Simulation summary

Q: What does DFT (r2SCAN) give for LaPdAgIn in R3m?
A: The In quadrupolar coupling constant CQ (absolute value) is 244 MHz and the highest zero-field quadrupole resonance frequency of the In nuclei is 40.7 MHz.

Q: What does DFT (r2SCAN) give for Rb2Mg(H2P2O7)2·2H2O in P-1?
A: The Mg quadrupolar coupling constant CQ (absolute value) is 1.48 MHz and the highest zero-field quadrupole resonance frequency of the Mg nuclei is 0.401 MHz.

Q: What does DFT (r2SCAN) give for Nb2Cr3Ga in R-3m?
A: The Cr quadrupolar coupling constant CQ (absolute value) is 12.4 MHz, the highest zero-field quadrupole resonance frequency of the Cr nuclei is 6.22 MHz, the principal EFG component Vzz at the Ga site is -5.09 ×10²¹ V/m², the asymmetry parameter of the electric field gradient at Ga is 0.00, the Ga quadrupolar coupling constant CQ (absolute value) is 21.0 MHz and the highest zero-field quadrupole resonance frequency of the Ga nuclei is 10.5 MHz.

Task: estimate the r2SCAN+rVV10 result for Sr(NH3)2Cl2 in C2/m.
Answer: N quadrupolar coupling constant CQ (absolute value) 3.54 MHz, highest zero-field quadrupole resonance frequency of the N nuclei 2.69 MHz, principal EFG component Vzz at the Cl site -1.77 ×10²¹ V/m², asymmetry parameter of the electric field gradient at Cl 0.16, Cl quadrupolar coupling constant CQ (absolute value) 3.50 MHz and highest zero-field quadrupole resonance frequency of the Cl nuclei 1.76 MHz

Task: estimate the DFT (r2SCAN) result for CuInHfS4 in Imma.
Answer: In quadrupolar coupling constant CQ (absolute value) 146 MHz, highest zero-field quadrupole resonance frequency of the In nuclei 24.3 MHz, principal EFG component Vzz at the Hf site 3.91 ×10²¹ V/m², asymmetry parameter of the electric field gradient at Hf 0.20, Hf quadrupolar coupling constant CQ (absolute value) 319 MHz and highest zero-field quadrupole resonance frequency of the Hf nuclei 68.0 MHz

Q: What does DFT (r2SCAN) give for Cu2GaSbS4 in Pmn21?
A: The Ga quadrupolar coupling constant CQ (absolute value) is 11.8 MHz, the highest zero-field quadrupole resonance frequency of the Ga nuclei is 5.92 MHz, the principal EFG component Vzz at the Sb site is 5.40 ×10²¹ V/m², the asymmetry parameter of the electric field gradient at Sb is 0.42, the Sb quadrupolar coupling constant CQ (absolute value) is 70.9 MHz and the highest zero-field quadrupole resonance frequency of the Sb nuclei is 20.6 MHz.

Task: estimate the DFT (r2SCAN) result for CuPtAsS2 in Cmc21.
Answer: As quadrupolar coupling constant CQ (absolute value) 124 MHz and highest zero-field quadrupole resonance frequency of the As nuclei 62.1 MHz

Task: estimate the DFT (r2SCAN) result for Ca2MgZn9 in R-3m.
Answer: Mg quadrupolar coupling constant CQ (absolute value) 0.815 MHz and highest zero-field quadrupole resonance frequency of the Mg nuclei 0.245 MHz

Task: estimate the DFT (r2SCAN) result for Zr2CoCu in P21/m.
Answer: Cu quadrupolar coupling constant CQ (absolute value) 19.5 MHz and highest zero-field quadrupole resonance frequency of the Cu nuclei 9.85 MHz

Task: estimate the r2SCAN+rVV10 result for NaInGa2Cl8 in P-3.
Answer: In quadrupolar coupling constant CQ (absolute value) 1.02 MHz, highest zero-field quadrupole resonance frequency of the In nuclei 0.170 MHz, principal EFG component Vzz at the Ga site -0.23 ×10²¹ V/m², asymmetry parameter of the electric field gradient at Ga 0.00, Ga quadrupolar coupling constant CQ (absolute value) 0.943 MHz and highest zero-field quadrupole resonance frequency of the Ga nuclei 0.472 MHz

Task: estimate the DFT (r2SCAN) result for Mn2Fe2Ni2GaAl in P-4m2.
Answer: Al quadrupolar coupling constant CQ (absolute value) 0.404 MHz and highest zero-field quadrupole resonance frequency of the Al nuclei 0.112 MHz

Q: What does DFT (r2SCAN) give for Ta3VMn2 in P4/mmm?
A: The Mn quadrupolar coupling constant CQ (absolute value) is 8.68 MHz and the highest zero-field quadrupole resonance frequency of the Mn nuclei is 2.60 MHz.

Task: estimate the DFT (r2SCAN) result for HfTiAs2Te2 in Imm2.
Answer: Ti quadrupolar coupling constant CQ (absolute value) 13.5 MHz, highest zero-field quadrupole resonance frequency of the Ti nuclei 2.89 MHz, principal EFG component Vzz at the As site 22.2 ×10²¹ V/m², asymmetry parameter of the electric field gradient at As 0.19, As quadrupolar coupling constant CQ (absolute value) 167 MHz and highest zero-field quadrupole resonance frequency of the As nuclei 84.1 MHz

Task: estimate the r2SCAN+U result for Rb2NaUI6 in P21/c.
Answer: Na quadrupolar coupling constant CQ (absolute value) 0.345 MHz and highest zero-field quadrupole resonance frequency of the Na nuclei 0.197 MHz

Q: What does r2SCAN+rVV10 give for Rb4La3BiS8 in R-3m?
A: The Bi quadrupolar coupling constant CQ (absolute value) is 49.3 MHz and the highest zero-field quadrupole resonance frequency of the Bi nuclei is 8.21 MHz.

Q: What does DFT (r2SCAN) give for MnCuAu2 in I4/mmm?
A: The Cu quadrupolar coupling constant CQ (absolute value) is 4.44 MHz and the highest zero-field quadrupole resonance frequency of the Cu nuclei is 2.22 MHz.

Q: What does DFT (r2SCAN) give for HfNi4As2 in P42/mnm?
A: The Ni quadrupolar coupling constant CQ (absolute value) is 7.51 MHz, the highest zero-field quadrupole resonance frequency of the Ni nuclei is 4.09 MHz, the principal EFG component Vzz at the As site is 2.95 ×10²¹ V/m², the asymmetry parameter of the electric field gradient at As is 0.22, the As quadrupolar coupling constant CQ (absolute value) is 22.2 MHz and the highest zero-field quadrupole resonance frequency of the As nuclei is 11.2 MHz.

Task: estimate the r2SCAN+rVV10 result for CsZnInI4 in P21/m.
Answer: Zn quadrupolar coupling constant CQ (absolute value) 1.76 MHz, highest zero-field quadrupole resonance frequency of the Zn nuclei 0.516 MHz, principal EFG component Vzz at the In site 3.45 ×10²¹ V/m², asymmetry parameter of the electric field gradient at In 0.60, In quadrupolar coupling constant CQ (absolute value) 64.3 MHz and highest zero-field quadrupole resonance frequency of the In nuclei 10.4 MHz

Q: What does DFT (r2SCAN) give for Ti6ZnAl2 in C2/m?
A: The Al quadrupolar coupling constant CQ (absolute value) is 3.56 MHz and the highest zero-field quadrupole resonance frequency of the Al nuclei is 1.01 MHz.

Q: What does r2SCAN+rVV10 give for C13H3BBr6F2N2S in P-1?
A: The S quadrupolar coupling constant CQ (absolute value) is 30.3 MHz and the highest zero-field quadrupole resonance frequency of the S nuclei is 16.2 MHz.

Q: What does DFT (r2SCAN) give for CsRbNaF3 in P21/m?
A: The Rb quadrupolar coupling constant CQ (absolute value) is 4.71 MHz, the highest zero-field quadrupole resonance frequency of the Rb nuclei is 2.47 MHz, the principal EFG component Vzz at the Na site is -0.45 ×10²¹ V/m², the asymmetry parameter of the electric field gradient at Na is 0.69, the Na quadrupolar coupling constant CQ (absolute value) is 1.14 MHz and the highest zero-field quadrupole resonance frequency of the Na nuclei is 0.615 MHz.

Q: What does r2SCAN+rVV10 give for CsH2Te in Cmcm?
A: The H quadrupolar coupling constant CQ (absolute value) is 0.219 MHz, the highest zero-field quadrupole resonance frequency of the H nuclei is 0.167 MHz, the principal EFG component Vzz at the Te site is 65.6 ×10²¹ V/m² and the asymmetry parameter of the electric field gradient at Te is 0.32.

Q: What does DFT (r2SCAN) give for C15 ZrV2 in Fd-3m?
A: The V quadrupolar coupling constant CQ (absolute value) is 1.66 MHz and the highest zero-field quadrupole resonance frequency of the V nuclei is 0.355 MHz.

Q: What does DFT (r2SCAN) give for BiMgTi(PO4)3 in R3c?
A: The Mg quadrupolar coupling constant CQ (absolute value) is 4.99 MHz, the highest zero-field quadrupole resonance frequency of the Mg nuclei is 1.50 MHz, the principal EFG component Vzz at the Ti site is 0.138 ×10²¹ V/m², the asymmetry parameter of the electric field gradient at Ti is 0.00, the Ti quadrupolar coupling constant CQ (absolute value) is 0.822 MHz and the highest zero-field quadrupole resonance frequency of the Ti nuclei is 0.176 MHz.

Task: estimate the DFT (r2SCAN) result for YAg2ScO4 in P-3m1.
Answer: Sc quadrupolar coupling constant CQ (absolute value) 27.6 MHz and highest zero-field quadrupole resonance frequency of the Sc nuclei 5.91 MHz

Q: What does DFT (r2SCAN) give for BaRuIrO6 in P312?
A: The Ru quadrupolar coupling constant CQ (absolute value) is 49.3 MHz, the highest zero-field quadrupole resonance frequency of the Ru nuclei is 14.8 MHz, the principal EFG component Vzz at the O site is -5.34 ×10²¹ V/m², the asymmetry parameter of the electric field gradient at O is 0.98, the O quadrupolar coupling constant CQ (absolute value) is 3.30 MHz and the highest zero-field quadrupole resonance frequency of the O nuclei is 0.877 MHz.

Q: What does DFT (r2SCAN) give for Ti2Cu4GaAl in P4/mmm?
A: The Ga quadrupolar coupling constant CQ (absolute value) is 1.27 MHz, the highest zero-field quadrupole resonance frequency of the Ga nuclei is 0.633 MHz, the principal EFG component Vzz at the Al site is -0.08 ×10²¹ V/m², the asymmetry parameter of the electric field gradient at Al is 0.00, the Al quadrupolar coupling constant CQ (absolute value) is 0.271 MHz and the highest zero-field quadrupole resonance frequency of the Al nuclei is 0.081 MHz.

Task: estimate the r2SCAN+rVV10 result for SrScAs in P4/nmm.
Answer: Sc quadrupolar coupling constant CQ (absolute value) 3.60 MHz, highest zero-field quadrupole resonance frequency of the Sc nuclei 0.772 MHz, principal EFG component Vzz at the As site 5.22 ×10²¹ V/m², asymmetry parameter of the electric field gradient at As 0.00, As quadrupolar coupling constant CQ (absolute value) 39.3 MHz and highest zero-field quadrupole resonance frequency of the As nuclei 19.6 MHz

Q: What does r2SCAN+rVV10 give for NiNSe in P21/c?
A: The N quadrupolar coupling constant CQ (absolute value) is 5.64 MHz, the highest zero-field quadrupole resonance frequency of the N nuclei is 4.23 MHz, the principal EFG component Vzz at the Se site is -4.26 ×10²¹ V/m² and the asymmetry parameter of the electric field gradient at Se is 0.03.

Task: estimate the r2SCAN+rVV10 result for C8H8Br2N4O2Re in C2/c.
Answer: O quadrupolar coupling constant CQ (absolute value) 0.320 MHz, highest zero-field quadrupole resonance frequency of the O nuclei 0.086 MHz, principal EFG component Vzz at the Br site 30.5 ×10²¹ V/m², asymmetry parameter of the electric field gradient at Br 0.70, Br quadrupolar coupling constant CQ (absolute value) 228 MHz and highest zero-field quadrupole resonance frequency of the Br nuclei 123 MHz

Q: What does DFT (r2SCAN) give for DyAlGe in Cmcm?
A: The Ge quadrupolar coupling constant CQ (absolute value) is 30.1 MHz and the highest zero-field quadrupole resonance frequency of the Ge nuclei is 4.93 MHz.

Q: What does DFT (r2SCAN) give for La2Zn6Ge3 in P-62m?
A: The Ge quadrupolar coupling constant CQ (absolute value) is 22.7 MHz and the highest zero-field quadrupole resonance frequency of the Ge nuclei is 3.78 MHz.